DFT results

## triclinic C11H8Fe2O8S3 [P-1]
r2SCAN+rVV10 results
Bader partial charge averaged over Fe sites: 0.81 e
Bader partial charge averaged over H sites: 0.08 e
Bader partial charge averaged over C sites: 0.65 e
Bader partial charge averaged over O sites: -1.19 e
Bader partial charge averaged over S sites: 0.06 e

## orthorhombic Ca3Si5 [Fdd2]
r2SCAN meta-GGA results
shortest Si–Si distance: 2.34 Å
nearest-neighbour Ca–Si distance: 3.09 Å

## tetragonal Ni2RhCu [I4/mmm]
r2SCAN meta-GGA results
intensity reflection coefficient at 450 nm: 64 %
intensity reflection coefficient at 550 nm: 70 %
intensity reflection coefficient at 633 nm: 71 %
intensity reflection coefficient at 650 nm: 71 %

## tetragonal KOsO4 [I41/a]
HSE06 hybrid DFT results
theoretical Eg^dir: 1.95 eV